Calculated properties

gaseous Rh(NH2)F5 by PBE0-D3(BJ)//ωB97X-D3(BJ) (remark: spin-contaminated) => energy of the quartet relative to the doublet 4.9 kJ/mol